First-principles data

We ran r²SCAN on Hf3CoGa3 (space group C2/m, monoclinic) and found that its minimum distance between any two atoms is 2.338 Å.
When BaSr3Ta4Ir4 (space group I4mm) is calculated with r²SCAN, the ΔEf is -0.43 eV atom⁻¹.
We ran PBEsol on Sn2Ge7Si3 (space group Cm) and found that its B0 is 66 GPa.
We ran LAK on Ag replacing Rh in ScRh2Pt (space group P4/mmm, tetragonal) (with 25% silver) and found that its density of states within about 0.4 eV of the Fermi energy is 0.744 states/eV per atom.